Relaxed structures from a DFT study of these cases:
- an N vacancy with added O near the interface of Si3N4 on Si(001)
- an N vacancy near the interface of Si3N4 on Si(001)

They can include metastable forms and reference structures, such as a clean host or a free molecule. Learned potentials proposed many of the starting structures, and made any amorphous part.

A periodic cell (H18N72Si163), relaxed in r2SCAN:
253
Lattice="11.5491 0 0 0 11.5491 0 0.5542 0.4135 28.1478" pbc="T T T"
N 6.848 3.525 0.035
Si 6.575 8.937 0
N 11.398 5.013 0.081
N 6.561 10.625 0.078
H 0.122 5.968 0.279
N 4.155 0.161 0.5
N 4.036 3.915 0.45
Si 9.715 0.467 0.762
Si 9.92 4.554 0.977
Si 9.743 8.477 0.956
Si 2.474 3.449 1.124
Si 5.628 3.793 1.218
Si 2.55 11.507 1.19
Si 2.807 7.728 1.307
Si 5.64 11.398 1.363
Si 5.206 7.836 1.512
Si 9.954 2.369 2.209
Si 2.12 5.668 2.329
Si 9.773 6.399 2.364
Si 5.871 5.817 2.496
Si 9.635 10.219 2.463
Si 5.97 1.903 2.561
Si 2.152 9.644 2.553
Si 2.26 1.792 2.678
Si 5.709 9.681 2.899
Si 8.012 2.169 3.712
Si 0.179 6.067 3.695
Si 0.193 2.153 3.773
Si 7.862 6.069 3.756
Si 0.092 9.9 3.758
Si 3.953 5.79 3.879
Si 7.814 9.866 3.929
Si 4.126 1.939 4.043
Si 3.831 9.752 4.195
Si 0.165 4.118 5.101
Si 7.902 4.095 5.104
Si 0.147 7.944 5.134
Si 0.146 0.24 5.191
Si 7.868 0.283 5.217
Si 7.827 7.908 5.229
Si 4.023 3.942 5.29
Si 3.925 7.724 5.308
Si 3.98 0.136 5.484
Si 9.801 4.079 6.506
Si 9.781 7.886 6.543
Si 9.782 0.203 6.594
Si 2.041 4.054 6.56
Si 5.99 4.057 6.557
Si 1.997 7.877 6.609
Si 5.902 7.866 6.596
Si 1.99 0.229 6.687
Si 5.984 0.209 6.681
Si 9.775 2.176 7.913
Si 9.774 5.976 7.926
Si 9.769 9.796 7.947
Si 2.01 2.182 7.991
Si 5.941 2.174 7.98
Si 2.02 5.962 7.955
Si 5.924 5.96 7.962
Si 2.031 9.799 7.976
Si 5.933 9.785 7.978
Si 3.975 2.192 9.31
Si 7.871 2.183 9.318
Si 11.648 2.185 9.348
Si 3.961 5.996 9.3
Si 7.847 5.983 9.309
Si 11.671 5.97 9.328
Si 3.977 9.815 9.314
Si 7.846 9.776 9.342
Si 11.675 9.785 9.35
Si 3.97 0.223 10.615
Si 7.845 0.221 10.611
Si 11.666 0.214 10.631
Si 3.947 4.111 10.703
Si 7.835 4.105 10.716
Si 11.661 4.103 10.737
Si 3.96 7.894 10.715
Si 7.825 7.856 10.74
Si 11.681 7.857 10.739
Si 5.906 0.263 11.941
Si 2.046 0.245 11.973
Si 9.75 0.176 11.979
Si 2.038 4.111 12.109
Si 5.874 4.147 12.056
Si 9.747 4.122 12.098
Si 9.754 7.831 12.1
Si 2.053 7.882 12.139
Si 5.869 7.885 12.108
Si 9.743 2.116 13.284
Si 5.813 2.183 13.311
Si 5.936 9.915 13.31
Si 2.037 2.136 13.381
Si 9.749 9.801 13.35
Si 2.001 9.909 13.363
Si 2.075 5.97 13.604
Si 5.848 5.985 13.579
Si 9.755 5.979 13.595
Si 7.78 2.12 14.53
Si 3.988 10.054 14.588
Si 11.623 2.049 14.67
Si 7.845 9.803 14.705
Si 3.938 2.25 14.772
Si 11.621 9.85 14.754
Si 7.785 5.989 14.949
Si 11.703 5.963 15
Si 3.965 5.953 15.103
Si 7.762 0.255 15.901
Si 7.792 3.878 16.046
Si 4.075 8.226 15.97
Si 3.896 0.345 16.098
Si 11.65 3.842 16.148
Si 11.433 11.76 16.139
Si 11.783 8.019 16.246
Si 7.795 7.994 16.256
Si 3.92 3.849 16.568
Si 9.677 3.287 17.295
Si 5.923 11.791 17.321
Si 1.87 0.254 17.37
Si 2.303 8.68 17.377
H 9.739 9.918 17.364
Si 9.419 0.825 17.453
Si 9.794 8.414 17.455
Si 5.841 8.604 17.469
Si 6.113 3.333 17.601
Si 1.746 3.327 17.788
N 5.942 10.234 18.13
N 2.05 10.261 18.215
N 6.265 1.667 18.322
N 1.516 1.638 18.454
N 2.654 7.508 18.627
H 11.56 6.622 18.735
N 9.702 4.187 18.841
N 5.537 7.515 18.778
N 6.538 4.366 18.974
N 1.281 4.503 19.044
H 6.32 10.232 19.078
Si 4.133 6.804 19.406
Si 1.103 7.33 19.432
H 6.309 7.422 19.432
N 3.942 5.062 19.457
Si 8.148 4.208 19.679
Si 11.227 4.234 19.748
Si 10.128 8.635 19.776
Si 8.957 11.565 19.839
N 11.884 8.853 19.898
Si 1.605 10.075 19.884
Si 0.621 1.266 19.962
N 10.65 0.377 20.141
Si 6.577 1.655 20.067
Si 5.272 4.137 20.211
Si 2.38 5.031 20.295
N 9.103 9.928 20.32
H 3.789 9.555 20.357
N 7.838 2.73 20.529
N 11.752 2.781 20.542
N 5.153 2.432 20.704
N 1.725 6.586 20.808
N 2.893 9.384 20.805
H 10.912 11.192 20.788
N 1.565 11.557 20.78
N 7.137 11.732 20.795
N 9.383 7.639 21.031
N 8.348 5.083 21.167
N 4.266 7.04 21.21
N 10.954 5.013 21.288
Si 2.791 7.808 21.503
Si 8.456 9.032 21.645
N 6.714 9.144 21.574
N 5.705 4.85 21.726
H 6.502 5.481 21.655
Si 9.63 6.087 21.748
N 2.966 4.434 21.807
N 4.564 11.434 21.817
Si 11.153 3.393 21.995
Si 8.268 3.562 21.99
H 6.178 8.384 21.988
Si 6.146 10.736 21.986
Si 2.772 11.509 22.11
Si 4.645 1.622 22.151
Si 4.272 5.604 22.232
N 2.954 1.683 22.337
N 9.71 2.702 22.39
H 11.594 8.805 22.586
Si 2.393 3.174 22.839
H 11.019 11.661 22.784
N 11.351 7.955 23.079
N 2.44 8.079 23.072
N 0.725 3.086 23.197
N 9.001 9.431 23.291
N 9.366 6.35 23.486
N 5.396 1.925 23.744
N 7.966 3.781 23.723
N 2.209 10.82 23.705
N 6.293 10.786 23.845
N 10.931 11.484 23.781
N 8.26 0.919 23.861
Si 9.085 2.405 23.93
N 4.224 5.935 23.918
Si 1.168 7.419 23.915
Si 9.882 8.014 23.895
N 1.38 5.78 24.094
H 4.515 7.888 24.147
Si 9.257 11.038 24.177
Si 2.749 9.244 24.268
Si 6.617 0.85 24.401
N 3.067 3.534 24.351
H 0.596 5.27 24.486
Si 8.4 5.284 24.499
N 4.417 8.83 24.516
Si 0.881 11.515 24.694
Si 11.952 2.728 24.821
Si 2.836 5.198 24.759
N 7.053 6.282 24.854
Si 4.459 2.76 25.002
Si 5.51 5.607 25.003
N 10.261 2.482 25.097
Si 5.68 9.782 25.109
N 1.505 8.429 25.309
N 1.319 1.479 25.465
N 10.176 8.357 25.598
N 5.239 4.098 25.751
N 11.944 4.065 25.891
N 8.873 10.815 25.862
N 9.103 4.843 26.035
N 6.601 0.998 26.138
N 11.974 10.695 26.084
N 7.043 8.818 26.235
Si 11.746 9.023 26.247
N 3.934 1.713 26.269
Si 10.31 3.697 26.272
N 4.815 10.573 26.34
Si 6.786 7.064 26.416
Si 8.879 9.199 26.357
N 2.822 5.327 26.491
N 5.215 6.483 26.55
H 4.113 9.987 26.775
Si 5.052 0.602 26.926
Si 2.319 1.711 26.892
Si 8.021 11.927 26.998
Si 1.415 4.56 27.145
Si 4.455 5.027 27.051
H 10.307 3.255 27.664
Si 8.575 5.072 27.693
N 7.795 6.577 27.675
Si 12.01 11.088 27.766
N 9.021 1.34 27.884
N 2.063 3.164 27.91
H 8.399 7.305 28.05
H 2.978 8.328 28.025
N 11.628 9.274 28.006
N 2.043 11.886 27.953
H 7.739 2.97 28.119
N 8.861 8.988 28.065

A periodic cell (H18N71OSi163, charge -1), relaxed in r2SCAN:
253
Lattice="11.5491 0 0 0 11.5491 0 0.5542 0.4135 28.1478" pbc="T T T"
N 6.837 3.54 0.013
N 11.367 5.054 0.089
Si 6.564 8.948 0.05
N 6.574 10.629 0.168
H 0.069 6.019 0.269
N 4.009 3.963 0.478
N 4.151 0.208 0.603
Si 9.722 0.455 0.819
Si 9.893 4.568 0.972
Si 9.714 8.467 0.967
Si 2.451 3.479 1.155
Si 5.623 3.804 1.207
Si 2.812 7.728 1.331
Si 2.536 11.521 1.254
Si 5.643 11.405 1.438
Si 5.208 7.832 1.55
Si 9.966 2.375 2.218
Si 2.11 5.671 2.352
Si 9.755 6.39 2.38
Si 5.878 5.804 2.51
Si 9.631 10.196 2.491
Si 5.988 1.92 2.572
Si 2.158 9.634 2.585
Si 2.261 1.813 2.709
Si 5.714 9.666 2.945
Si 8.034 2.159 3.722
Si 0.171 6.051 3.706
Si 0.196 2.147 3.793
Si 7.865 6.044 3.777
Si 0.095 9.872 3.775
Si 3.961 5.763 3.888
Si 7.826 9.837 3.961
Si 4.146 1.926 4.054
Si 3.837 9.723 4.228
Si 0.182 4.103 5.116
Si 7.931 4.07 5.12
Si 0.165 7.916 5.148
Si 0.164 0.217 5.194
Si 7.895 0.263 5.225
Si 7.854 7.876 5.249
Si 4.05 3.918 5.302
Si 3.951 7.686 5.319
Si 4.008 0.116 5.491
Si 9.829 4.047 6.522
Si 9.811 0.169 6.601
Si 2.067 4.017 6.563
Si 6.024 4.019 6.563
Si 2.025 7.828 6.61
Si 5.932 7.825 6.603
Si 9.811 7.845 6.56
Si 2.017 0.19 6.684
Si 6.016 0.175 6.684
Si 9.819 2.136 7.92
Si 9.821 5.935 7.942
Si 2.048 2.137 7.984
Si 5.985 2.133 7.983
Si 2.065 5.915 7.956
Si 5.976 5.918 7.961
Si 2.079 9.75 7.962
Si 5.978 9.743 7.974
Si 9.813 9.756 7.952
Si 4.016 2.136 9.296
Si 7.918 2.131 9.321
Si 11.699 2.129 9.347
Si 4.017 5.939 9.284
Si 7.896 5.931 9.316
Si 11.728 5.91 9.333
Si 0.186 9.722 9.338
Si 7.891 9.723 9.339
Si 4.025 9.757 9.301
Si 4.029 0.163 10.593
Si 7.904 0.162 10.607
Si 11.744 11.694 10.613
Si 7.894 4.048 10.717
Si 11.738 4.04 10.736
Si 4.012 4.053 10.679
Si 4.027 7.829 10.694
Si 7.885 7.803 10.74
Si 11.75 7.797 10.734
Si 5.958 0.198 11.924
Si 9.831 11.63 11.945
Si 2.122 0.186 11.962
Si 5.927 4.064 12.042
Si 9.823 4.046 12.079
Si 2.13 4.059 12.099
Si 2.135 7.812 12.119
Si 5.927 7.806 12.097
Si 9.824 7.753 12.091
Si 9.854 2.018 13.225
Si 5.901 2.103 13.308
Si 9.832 9.719 13.341
Si 2.101 9.834 13.334
Si 5.992 9.842 13.28
Si 2.18 2.084 13.361
Si 2.159 5.914 13.6
Si 5.898 5.893 13.557
Si 9.822 5.894 13.577
Si 7.905 1.983 14.463
Si 11.754 2.014 14.585
Si 4.067 10.003 14.592
Si 7.898 9.671 14.654
Si 11.737 9.761 14.718
Si 4.055 2.189 14.809
Si 7.839 5.782 14.898
Si 11.778 5.907 14.982
Si 4.039 5.897 15.117
Si 7.902 11.671 15.845
Si 7.857 3.677 16.021
Si 4.149 8.19 15.982
Si 11.676 11.718 16.014
Si 4.064 0.271 16.141
Si 11.71 3.778 16.096
Si 7.801 7.796 16.132
Si 0.322 7.961 16.254
Si 4.019 3.804 16.602
H 9.626 9.762 17.102
Si 9.701 0.684 17.236
Si 9.778 3.154 17.274
Si 9.76 8.277 17.298
Si 6.127 11.641 17.346
Si 2.399 8.66 17.422
Si 2.027 11.801 17.398
Si 5.949 8.441 17.473
Si 6.216 3.252 17.638
Si 1.81 3.345 17.725
N 6.146 10.06 18.151
N 2.143 10.253 18.26
N 6.513 1.459 18.364
N 1.635 1.663 18.476
N 6.933 4.511 18.521
H 6.302 6.414 18.623
N 2.792 7.415 18.592
N 5.691 7.247 18.715
N 9.807 3.954 18.882
N 1.277 4.573 18.923
H 11.588 7.225 18.942
H 6.899 10.043 18.851
Si 9.941 11.18 19.348
Si 4.221 6.734 19.413
N 11.149 9.915 19.421
Si 8.156 4.181 19.567
N 3.967 5.052 19.564
Si 1.363 7.366 19.571
Si 9.838 8.74 19.599
O 4.954 2.696 19.721
Si 11.293 4.251 19.737
Si 1.258 10.182 19.779
Si 0.78 1.395 20.033
Si 6.311 1.747 20.073
N 8.765 10.11 20.082
N 10.665 0.894 20.192
Si 2.39 4.96 20.236
H 10.051 1.69 20.327
N 7.573 2.8 20.593
N 1.654 8.78 20.56
N 0.497 2.946 20.657
N 1.59 11.568 20.804
Si 4.701 3.844 20.868
N 1.724 6.383 20.883
H 6.165 8.865 20.928
H 3.985 10.235 20.884
N 8.342 5.139 21.036
N 9.31 7.82 20.99
N 4.192 7.246 21.192
N 10.918 5.087 21.255
H 6.438 5.5 21.263
N 5.892 0.739 21.477
Si 2.599 7.778 21.534
Si 8.36 9.288 21.574
N 3.101 4.288 21.724
Si 9.562 6.188 21.652
N 6.631 9.367 21.684
N 5.702 4.995 21.755
Si 8.199 3.675 21.934
N 3.988 10.424 21.888
Si 11.193 3.499 22.017
Si 2.653 11.498 22.227
Si 4.913 1.972 22.326
N 9.695 2.805 22.296
Si 4.378 5.894 22.251
Si 5.689 10.704 22.256
N 3.167 1.575 22.42
H 11.596 8.759 22.431
H 11.024 11.581 22.811
Si 2.463 3.074 22.855
N 11.311 8.01 23.05
N 2.422 8.105 23.124
N 0.775 3.072 23.211
N 8.964 9.588 23.223
N 9.264 6.464 23.4
N 7.959 3.868 23.674
Si 9.055 2.467 23.842
Si 9.81 8.123 23.806
N 2.087 10.854 23.814
N 10.886 11.559 23.821
N 8.202 0.977 23.881
N 4.188 5.999 23.947
Si 1.103 7.453 23.919
N 5.433 2.012 23.988
N 6.053 10.858 23.994
N 1.356 5.803 24.057
Si 9.221 11.12 24.186
H 4.422 7.945 24.28
Si 2.662 9.273 24.326
N 3.073 3.552 24.372
H 0.574 5.277 24.43
Si 8.361 5.376 24.45
Si 6.593 0.886 24.523
N 4.291 8.852 24.715
Si 11.945 2.763 24.835
Si 2.802 5.222 24.752
Si 0.794 11.559 24.779
N 7.009 6.338 24.889
N 10.235 2.57 25.015
Si 5.472 5.668 25.04
Si 4.438 2.819 25.136
N 1.402 8.436 25.33
Si 5.551 9.808 25.274
N 1.265 1.514 25.546
N 10.091 8.418 25.54
N 5.199 4.181 25.825
N 11.917 4.105 25.899
N 8.809 10.858 25.868
N 9.081 4.933 25.989
Si 10.264 3.763 26.212
N 11.892 10.724 26.152
N 6.582 1.006 26.26
N 6.979 8.866 26.287
Si 11.657 9.044 26.255
Si 8.817 9.24 26.349
N 3.898 1.767 26.385
Si 6.748 7.107 26.45
N 2.779 5.363 26.495
N 4.744 10.607 26.521
N 5.168 6.559 26.588
Si 5.02 0.651 27.033
Si 2.27 1.738 26.969
H 4.019 10.059 26.966
Si 4.407 5.111 27.093
Si 8.008 11.936 27.074
Si 1.379 4.597 27.16
H 10.179 3.265 27.583
Si 8.557 5.098 27.664
N 7.763 6.597 27.696
Si 11.991 11.073 27.833
N 9.044 1.331 27.93
N 2.012 3.208 27.955
H 2.983 8.326 28.049
N 11.6 9.246 28.026
N 2.022 11.894 28.012
H 7.733 2.988 28.108
H 8.376 7.318 28.069
N 8.846 8.998 28.059
